DFT results

Crystal; Space group; Case; Theory; Remark; ²⁷Al quadrupolar coupling constant [MHz]; Voronoi spin population of the atom [electrons]
wurtzite AlN; P6_3mc; (Ga(Al) + O(N)) complex, charge 0, spin 1/2, about Cs symmetry, nucleus: Al with 4 N at 1.87 to 1.90 Å, 3.09 Å from the atom with the most spin, mean of 2 alike; r²SCAN on HSE06 geometries; this charge is never the stable one; 1.96; 0.009
α-Al2O3; R-3c; (Ge(Al) + Si(Al)) complex, charge -1, spin 1/2, about C3 symmetry, nucleus: Al with 6 O at 1.84 to 2.01 Å, 4.47 Å from the atom with the most spin, mean of 3 alike; DD-PBE0 on HSE06 geometries; this charge is never the stable one; 2.54; 0.002
monoclinic ZrO2; P2_1/c; (Al(Zr) + Al(Zr)) complex, charge -1, spin 1/2, about C1 symmetry, nucleus: Al with 4 O at 1.84 to 1.88 Å, part of the defect, 2.65 Å from the atom with the most spin; DD-PBE0 on HSE06 geometries; this charge is never the stable one; 10.1; -0.006
wurtzite GaN; P6_3mc; (Al(Ga) + Fe(Ga)) complex, charge 0, spin 5/2, about C1 symmetry, nucleus: Al with 4 N at 1.89 to 1.91 Å, part of the defect, 3.18 Å from the atom with the most spin; DD-PBE0 on HSE06 geometries; -; 0.83; 0.011
rutile GeO2; -; (Al(Ge) + Ga(Ge)) complex, charge 0, spin 1, about Cs symmetry, nucleus: Al with 6 O at 1.84 to 2.00 Å, part of the defect, 2.0 Å from the atom with the most spin; PBEsol on HSE06 geometries; not a gapped ground state in this method; -4.04; -0.005
A-type La2O3; -; (Al(La) + V(O)) complex, charge -2, spin 1, on the O site with 4 La at a mean 2.39 Å, about C1 symmetry, nucleus: Al with 3 O at 1.83 to 1.86 Å, part of the defect, 3.91 Å from the atom with the most spin; PBEsol on HSE06 geometries; "the ground state is unsure; probably depends on the cell's size"; 7.71; -0.001